1. Ni<sub>3</sub>V<sub>3</sub>S<sub>8</sub> [Cm]: r²SCAN density 4.42 g/cm³, E<sub>compound</sub> − E<sub>competing</sub> phases 31 meV/atom, E<sub>coh</sub> 4.55 eV atom⁻¹, DOS at the Fermi level 0.23 per eV per atom
2. SrMo<sub>2</sub>O<sub>4</sub> [I4<sub>1</sub>/amd]: r2SCAN+U density 5.64 g/cm³, E<sub>compound</sub> − E<sub>competing</sub> phases 45 meV/atom
3. SrOs<sub>2</sub>O<sub>6</sub> [Pmma]: r²SCAN density 8.16 g/cm³, E<sub>compound</sub> − E<sub>competing</sub> phases 71 meV/atom, E<sub>coh</sub> 5.51 eV atom⁻¹
4. CsMnCl<sub>4</sub> [R-3]: r²SCAN density 3.04 g/cm³, E<sub>compound</sub> − E<sub>competing</sub> phases 25 meV/atom, E<sub>coh</sub> 3.23 eV atom⁻¹
5. K2Fe(CO3)2 [C2/m]: r2SCAN+U density 3.14 g/cm³, E<sub>compound</sub> − E<sub>competing</sub> phases -7 meV/atom
6. Ba<sub>2</sub>BiInSe<sub>5</sub> [Cmc2<sub>1</sub>]: r²SCAN density 5.90 g/cm³, E<sub>compound</sub> − E<sub>competing</sub> phases -34 meV/atom, E<sub>coh</sub> 3.82 eV atom⁻¹ [experimental value: density 6.049 g/cm³ (single crystal, 293 K, X-ray density, single-crystal X-ray diffraction)]
7. V<sub>6</sub>O<sub>13</sub> [C2/m]: r²SCAN density 3.95 g/cm³, E<sub>compound</sub> − E<sub>competing</sub> phases -11 meV/atom, E<sub>coh</sub> 6.01 eV atom⁻¹, DOS at the Fermi level 0.23 per eV per atom [experimental value: density 3.9 g/cm³ (monoclinic)]
8. CeMnRu<sub>2</sub>Si<sub>2</sub> [Cmmm]: r²SCAN density 7.71 g/cm³, E<sub>compound</sub> − E<sub>competing</sub> phases 133 meV/atom, E<sub>coh</sub> 5.51 eV atom⁻¹, DOS at the Fermi level 0.61 per eV per atom
9. TiFeP [Pnma]: GGA-PBEsol density 6.27 g/cm³, DOS at the Fermi level 0.88 per eV per atom
10. rubidium copper gold telluride RbCu2AuTe2 [C2/m]: r2SCAN+rVV10 density 7.27 g/cm³, E<sub>compound</sub> − E<sub>competing</sub> phases 41 meV/atom, E<sub>coh</sub> 3.37 eV atom⁻¹
11. RbO<sub>3</sub> [I4/mcm]: r²SCAN density 2.95 g/cm³, E<sub>compound</sub> − E<sub>competing</sub> phases 50 meV/atom, E<sub>coh</sub> 2.98 eV atom⁻¹
12. CsTlTa2O6 [Imma]: r²SCAN density 8.47 g/cm³, E<sub>coh</sub> 6.19 eV atom⁻¹